[transition-state theory on r2SCAN+rVV10] a single Si adatom on Ag(110) (remark: this method missed its lab check on barriers; the prefactor is assumed, and may be tenfold off): per-path rate constant for adatom exchange with a surface atom at 25 °C = 5.6e+07 s⁻¹, per-path rate constant for adatom exchange with a surface atom at 100 °C = 5.2e+08 s⁻¹, per-path rate constant for adatom exchange with a surface atom at 250 °C = 6.6e+09 s⁻¹, per-path rate constant for adatom exchange with a surface atom at 400 °C = 2.7e+10 s⁻¹
[transition-state theory on PBEsol with r2SCAN+rVV10's prefactor] a single Zr adatom on Mo(211) (remark: the same calculation in r2SCAN+rVV10 missed its lab check on barriers; the prefactor is assumed, and may be tenfold off): per-path rate constant for adatom exchange with a surface atom at 25 °C = 2.4e-13 s⁻¹, per-path rate constant for adatom exchange with a surface atom at 100 °C = 2.5e-08 s⁻¹, per-path rate constant for adatom exchange with a surface atom at 250 °C = 0.013 s⁻¹, per-path rate constant for adatom exchange with a surface atom at 400 °C = 20 s⁻¹
[transition-state theory on RPBE with r2SCAN+rVV10's prefactor] isolated W atom adsorbed on Ir(111) covered by two pseudomorphic Pt overlayers (remark: not checked against measurements; the added element's arrangement is assumed; the prefactor is assumed, and may be tenfold off): per-path rate constant for adatom exchange with a surface atom at 25 °C = 160 s⁻¹, per-path rate constant for adatom exchange with a surface atom at 100 °C = 20000 s⁻¹, per-path rate constant for adatom exchange with a surface atom at 250 °C = 4.9e+06 s⁻¹, per-path rate constant for adatom exchange with a surface atom at 400 °C = 1e+08 s⁻¹
[transition-state theory on RPBE with PBEsol's prefactor] single Ta atom adsorbed on Pd(100) (remark: the same calculation in r2SCAN+rVV10 missed its lab check on barriers; the adatom is metastable, as it's lower once it enters or rearranges the surface; the program warned about an electronic state; the slab's magnetism may be an artefact; the prefactor is assumed, and may be tenfold off): per-path rate constant for adatom exchange with a surface atom at 25 °C = 4.7e+10 s⁻¹, per-path rate constant for adatom exchange with a surface atom at 100 °C = 1.1e+11 s⁻¹